Task: estimate the r2SCAN meta-GGA result for OsSTe in P2_13.
Answer: volume 18.5 Å³ per atom

Task: estimate the r2SCAN meta-GGA result for Hg2InPd2 in P4/mbm.
Answer: total magnetic moment per atom 0.00 Bohr magnetons per atom

Q: What does r2SCAN meta-GGA give for LaNi2Sb2 in I4/mmm?
A: The calculated bandgap is 0.00 eV.

Q: What does DFT (PBEsol) give for Mg2RhSr2 in P2_1/m?
A: The theoretical density is 3.59 g cm⁻³ and the DOS at EF is 0.50 per eV per atom.